First-principles data

Calculations on MoO2Cl2 adsorbed on a full inhibitor layer of butyl(dimethylamino)dimethylsilane (bound by SiMe2(nBu)(NMe2) + H* → SiC6H15* + C2H7N; 2.7 per nm²), less one molecule per cell, on amorphous Al2O3 with 7.2 OH/nm² (supercell area of 1.11 nm²) with rev-vdW-DF2//r2SCAN+rVV10 (remark: not checked against measurements; includes a rearrangement of the surface; one patch of a glass that a learned potential made; the reference layer relaxed to a lower form; the slab has a lower form) yield a molecular adsorption energy (negative if bound) of -0.74 eV.
Calculations on the phosphorus–niobium neutral-atom pair in isolation (lowest electronic state found, unrestricted calculation) with scalar-relativistic r2SCAN yield a net number of unpaired electrons at 0.2 Å of 0.00, a net number of unpaired electrons at 0.25 Å of 2, a net number of unpaired electrons at 0.3 Å of 2, a net number of unpaired electrons at 0.35 Å of 2, a net number of unpaired electrons at 0.4 Å of 2 and a net number of unpaired electrons at 0.45 Å of 0.00.
With DFT-HSE06, we obtain for a F-for-Se substitution (FSe) in alpha-GeSe [Pnma] (remark: this method missed its lab check) a transition level ε(+1/−1) measured from the VBM of 0.90 eV and a transition level ε(+1/−1) measured down from the CBM of 0.46 eV.
Calculations on the gas-phase dissociative ionization e⁻ + [AlMe2Cl]2 → AlMe2Cl⁺ + AlMe2Cl + 2 e⁻ with B2GP-PLYP-D3(BJ)//ωB97X-D3(BJ) (remark: not checked against measurements) yield a 0 K thermochemical threshold energy of 10.78 eV.